DFT results

According to r²SCANh, trigonal GaAl2Sb3 (gallium aluminum antimonide) (space group No. 156) (P3m1-ordered, unlike-pair fraction 17%) has a theoretical energy gap of 1.21 eV. According to LDA, monoclinic TeAsI (space group No. 8) (Pm-ordered, unlike-pair fraction 50%) (remark: doubtful: it includes the strain energy of another functional's geometry) has an E − E(P21/m ordering) of -10.98 meV per atom. At the r2SCAN level, tetragonal Cu2CdGeTe4 (space group No. 82) shows a heat of formation of -0.22 eV per atom. At the HSE06 level, monoclinic Si3GeC6 (space group No. 8) (-1.2% strain applied along the [100] axis) shows a theoretical direct gap Eg,dir of 2.011 eV and a median of the energy distribution of optical transitions of 8.087 eV. At the r2SCAN level, orthorhombic intermetallic WCrPt6 (space group No. 25) shows a magnetization M of 0.00 μ_B/atom. At the PBEsol level, BaCdSn2O6 (space group R32) (remark: doubtful) shows an average ε∞ of 5.362 and a polarization-averaged long-wavelength refractive index of 2.316. At the r2SCAN level, Fe2Ir4Au3 (space group C2/m) (remark: doubtful: it includes the strain energy of another functional's geometry) shows a heat of formation of 0.22 eV per atom. According to r2SCAN, trigonal Sn5Pb4Si3 (tin lead silicide) (space group No. 156) (-1.5% (11-20) biaxial strain) has an εzz (z normal to the (11-20) plane) of 1.136 %.